| Formula | Space group | System | Theory | Remark | Result |
|---|---|---|---|---|---|
| CuGeP2 | I-42d | (110) face, 5.6 Å slab | PET-OMAD-S (machine-learned potential) | - | surface energy 0.9 J/m^2 |
| Ga2SeS | Cm | two-dimensional crystal, 2 monolayers | HSE06+D3 | - | computed smallest direct gap 2.761 eV |
| Y8Al | I4/mmm | - | GGA-PBEsol | - | cell volume per atom 29 Å³ per atom |
| MnFe4 | R-3m | - | PBEsol+DMFT | - | largest persistent d-electron local moment in the paramagnet 1.883 Bohr magnetons; largest equal-time local magnetic moment of any d shell 2.653 Bohr magnetons |
| CsCl2 | C2/m | (010) surface, 9.4 Å film | HLE16 | - | ionization potential (IP) 7.4 eV |
| Mg3Y3Au2Al | P31m | Pb substituting for Mg, on 1 of 9 sublattice sites | OFR2 | - | density of electronic states g(E) within roughly 0.4 eV on either side of the Fermi level 0.514 states/eV per atom |
| Ti3SiO8 | Pm | neutral Si self-interstitial, pure-element reservoirs, 24-atom supercell | r²SCAN | - | formation energy E_f 2.7 eV |
| Li2CdTl | F-43m | (110) face, 9.5 Å slab | LDA | - | density of electronic states g(E) within roughly 0.2 eV on either side of the Fermi level 0.411 states/eV per atom |
| Mg3Cd5S8 | R3m | neutral Mg vacancy defect (site 2 of 3), 48-atom simulation cell | GGA-PBEsol | doubtful: the moment doesn't fit the electron count, so bands are partly filled on this k-mesh | cell spin magnetic moment 1.558 Bohr magnetons; maximum spin magnetic moment on a single atom 0.221 Bohr magnetons |
| YI3 | - | neutral Y vacancy in a sheet, 32-atom cell | HISS | doubtful | ionization potential (IP) 6.7 eV |
| Sr2Au2Al | Fdd2 | - | r²SCAN | - | unit-cell edge length a 11.08 angstrom; unit-cell edge length b 15.82 angstrom; lattice constant c 6.100 angstrom; density 7.408 g cm⁻³; mean nearest-neighbor separation 2.856 angstrom; shortest interatomic distance d_min 2.609 angstrom |
| HfAgZn | P-62m | neutral Ag on the Hf site, pure-element reservoirs, 27-atom supercell | r²SCAN | - | formation energy E_f 0.8 eV |
| Sn5TeSe5 | P-1 | S substituting for Se (site 1 of 3), on 1 of 15 sublattice sites | GGA-PBEsol | - | substitution energy E_sub 0.0 eV |
| KMnF3 | - | (100) film, about 9 Å thick, with Br for the outermost F | r²SCAN | - | net magnetization 1.0 μB per atom |
| La4PtSeS2 | P2/m | neutral S vacancy defect (site 1 of 2), pure-element reservoirs, 32-atom supercell | r²SCAN | - | formation energy E_f 5.4 eV |
| Zr3Pd4Sb2As2 | I-42m | - | HSE06 | - | orientationally averaged effective hole mass (harmonic average) 0.339 mₑ |